Computed values

formula  space group  system  expt.  method  result
titanium diselenide  P6_3mc  ε_biax = -1.6% in the (0001) plane  -  r2SCAN+D3(BJ)  electronic density of states near the Fermi level (within about 0.2 eV) 0.282 states/eV per atom; E_strained − E_unstrained 5.532 meV/atom; average in-plane stress (σ_xx + σ_yy)/2 (tensile > 0) -2.478 GPa
Ag2ZnPbS4  I-4  -  -  HSE06 hybrid DFT  V/N 24.0 A^3/atom
Nb4Mo3Pt  Pmmm  ε_biax = +1.5% in the (001) plane  -  r2SCAN meta-GGA  lattice parameter a 3.309 angstrom; length of lattice vector b 4.623 angstrom; lattice parameter c 8.852 angstrom; mass density 10.48 g/cm³; mean distance to the closest neighbouring atom 2.743 angstrom; shortest Pt–neighbor distance in the first coordination shell 2.803 angstrom
Zr2NiSi  P2_1/m  -  -  N12  electronic density of states near the Fermi level (within about 0.2 eV) 1.001 states/eV per atom
Nb2Ru3Al  Cmmm  -  -  r2SCAN meta-GGA  electronic density of states near the Fermi level (within about 0.2 eV) 0.562 states/eV per atom; directionally averaged bare plasma frequency 3.754 eV; orientationally averaged ρλ figure of merit 15.34 10⁻¹⁶ Ω m²
ordered Sc0.25Ga0.25Al0.5N  Cm  -  -  r2SCAN meta-GGA  E_form -1.41 eV per atom
Hf2CrMn3  R-3m  -  -  DFT (PBEsol)  frequency of the lowest Γ-point optical mode (negative values denote imaginary frequencies) 144.8 1/cm
Kr  Pm-3n  -  Kr (solid, Fm-3m): exciton binding energy 1.5 eV (single crystal, n=1 Frenkel exciton), refractive index 1.346 (at 546.1 nm, solid at the triple point)  HSE06+BSE  E_b^exc of the direct-exciton ground state 2.038 eV; lowest optically allowed excitonic transition energy 6.409 eV; refractive index at 589 nm including excitonic effects 1.435